Simulation summary

r²SCAN run on Y2MgPdO5 [P21] finished: ρ_calc = 5.35 g/cm3, ΔE vs. competing phases = 85 meV per atom, cohesive energy = 6.00 eV atom⁻¹
r2SCAN+rVV10 run on KBa3PbBi [Pmc21] finished: ρ_calc = 5.51 g/cm3, cohesive energy = 3.02 eV atom⁻¹
r²SCAN run on Rh4CdZn4 [I4mm] finished: ρ_calc = 10.29 g/cm3, ΔE vs. competing phases = 41 meV per atom, cohesive energy = 3.55 eV atom⁻¹, electronic DOS g(E_F) = 0.41 per eV per atom
r²SCAN run on Th8PaNi18Ir27 [P6/mmm] finished: ρ_calc = 15.90 g/cm3, ΔE vs. competing phases = 43 meV per atom, cohesive energy = 6.64 eV atom⁻¹, electronic DOS g(E_F) = 0.66 per eV per atom
r²SCAN run on Mn3Fe2Ge [P2/c] finished: ρ_calc = 7.66 g/cm3, ΔE vs. competing phases = 96 meV per atom, cohesive energy = 3.82 eV atom⁻¹, electronic DOS g(E_F) = 0.58 per eV per atom
r²SCAN run on BaInNb2N5 [Pna21] finished: ρ_calc = 5.34 g/cm3, ΔE vs. competing phases = 74 meV per atom, cohesive energy = 5.46 eV atom⁻¹
r²SCAN run on alpha-Ti finished: ρ_calc = 4.59 g/cm3, cohesive energy = 4.67 eV atom⁻¹, electronic DOS g(E_F) = 0.811 per eV per atom; vs measured: density 4.5 g/cm³ (α, hexagonal), cohesive energy 112.7 kcal/mol (α (hcp), heat of sublimation)
r2SCAN+rVV10 run on Fe2ScSbS5 [P-1] finished: ρ_calc = 3.67 g/cm3, ΔE vs. competing phases = 52 meV per atom, cohesive energy = 4.49 eV atom⁻¹